First-principles data

## BaSrZr2O6 [R3m], +2.25% biaxial strain in the (0001) plane, other dimensions held
DFT (PBE) results
theoretical bandgap energy: 3.14 eV

## tetragonal Ge$_2$CO$_2$ [I$\bar{4}$m2, #119], (001) plane strained biaxially by -2.4%
PBE+D2 results
theoretical bandgap energy: 1.60 eV

## trigonal W$_2$MoO$_9$ [P$\bar{3}$m1, #164], (11$\bar{2}$0) plane strained biaxially by +2.4%, remaining dimensions unchanged
HSE06@PBE results
theoretical bandgap energy: 1.97 eV

## BaSn3O4 [Cm], on the lattice of PbSn3O4
HSE06@PBE results
theoretical bandgap energy: 1.39 eV